First-principles data

- LaFe4P2 in P42/mnm, (211) surface: r²SCAN surface energy 1.33 J/m2
- Ca8Mn15CoP16 in P1, (101) surface plane: r²SCAN surface energy 1.24 J/m2
- InVTe2O8 in P21/c: r²SCAN+rVV10 magnetic moment 0.00 μB/atom
- NaLi2Sb in Fm-3m: r²SCAN volume 19.7 Å³/atom
- Pd4Au2Hg2Sb in Cmmm, (150) surface plane: r²SCAN work function 4.52 eV
- TaPd5Te2 in I4/mmm, (001) surface: PET-MAD, on structures that it relaxed and DFT didn't (remark: on (001), next to Te) barrier to splitting gaseous H2S by a learned potential, which relaxed the structures 1.61 eV, barrier to splitting adsorbed H2S by a learned potential, which relaxed the structures 1.73 eV, transition-state energy for splitting H2S by a learned potential, which relaxed the structures 1.61 eV
- PdRhSe2S2 in Pca21, (010) surface: r²SCAN surface energy 0.07 J/m2
- Ti2ZnO in Cmcm: r²SCAN volume 12.5 Å³/atom